DFT results

Calculations on a Ga atom (with a share of the trapped electrons; neighbours O at 1.93, 1.94 and 2.18 Å; nearest metal Ga at 2.45 Å; 2.33 Å from the defect) at an O vacancy (charge 0; the missing O was bonded to 3 Ga; nearest metals Ga at 2.1 Å, Ga at 2.1 Å, Ga at 2.3 Å, Ga at 3.0 Å and Ga at 3.2 Å) in non-crystalline Ga₂O₃ with LAK on r2SCAN geometries (remark: such values missed their lab check; a learned potential made the glass) yield a quadrupole interaction constant C_Q of the ⁷¹Ga nucleus of 36.4 MHz and an asymmetry parameter of the nuclear quadrupole interaction of 0.77.